| Crystal | Symmetry | Case | experiment | Theory | Remark | Result |
|---|---|---|---|---|---|---|
| Y3Ir2AgIn3 | P-62m | (10-10) surface, 19.7 Å film | - | r²SCAN | - | work function 3.4 eV |
| SnZnSe2 | Pmmn, No. 59 | - | - | HSE06 | - | calculated widest gap near the Fermi level 0.496 eV; calculated gap between filled and empty levels 0.496 eV |
| Ta4C2SbAs | P-6m2 | Al substituting for As, 1 in 4 | - | HSE06 | - | substitution energy 1.5 eV |
| Mo2Ru3Si3Ge2 | P2/m, No. 10 | neutral germanium vacancy, periodic cell with 30 atoms | - | r2SCAN+rVV10 | - | density of states within about 0.4 eV of the Fermi level 0.485 states/eV per atom |
| (10-10)-oriented NiAs-type BaO surface | - | 6.5 Å thick film | bulk BaO (NaCl type, Fm-3m): smallest direct gap 3.98 eV (single crystal, 2 K, direct gap at X point) | HSE06 | - | calculated smallest direct gap 1.940 eV |
| ordered Na0.5Li0.5BeP | P-3m1, No. 164 | - | - | DSH | - | calculated widest gap near the Fermi level 2.492 eV; calculated gap between filled and empty levels 2.492 eV |
| (100)-oriented SrPdCuGe2 surface | I-4m2, No. 119 | 8.6 Å thick film | - | r²SCAN | - | surface energy 1.0 J/m² |
| Ti4ZnAl11 | P4mm | Cd substituting for Al (site 4 of 7), 4.55% Cd | - | vdW-DF | - | density of states within about 0.4 eV of the Fermi level 0.405 states/eV per atom |
| TiGaAl | I41/amd | (001) surface, 18.0 Å film | - | r2SCAN+SOC | - | surface energy 1.7 J/m² |
| ZnGa2S4 | P-42m, No. 111 | zinc-site gold, 1 in every 4 substituted | - | HSE06 | doubtful: a hybrid seldom loses a moment, so this one has probably kept a false state from its start | calculated widest gap near the Fermi level 2.582 eV; calculated gap between filled and empty levels 0.000 eV; net spin moment of the cell 0.000 μB; largest spin moment on one atom 0.000 μB |
| Sn4GeC3 | P-43m | - | - | AM05 | doubtful: it includes the strain energy of another functional's geometry | energy of mixing from SnC and SnGe in the F-43m structure 218.3 meV/atom |
| HfTi4NbN6 | P4/mmm | Mn substituting for Ti (site 2 of 2), 1 in 16 | - | r²SCAN | - | density of states within about 0.4 eV of the Fermi level 0.446 states/eV per atom; spin polarisation near the Fermi level 2.27 %; net spin moment of the cell 0.787 μB; largest spin moment on one atom 1.103 μB |
| Cs4RhO4 | C2/m, No. 12 | oxygen-site nitrogen, 1 in every 16 substituted | - | r²SCAN | - | net spin moment of the cell 9 μB; largest spin moment on one atom 1.475 μB |
| Pd12GaSb3 | P4/mmm | - | - | N12 | - | density of states within about 0.4 eV of the Fermi level 0.475 states/eV per atom |
| LaAuAl5Ga | P4mm, No. 99 | - | - | WC | - | calculated band gap 0.0 eV |
| SrPb2Se3 | C2/m, No. 12 | - | - | MACE-MPA-0 (machine-learned potential) | - | volume 31 Å³ per atom |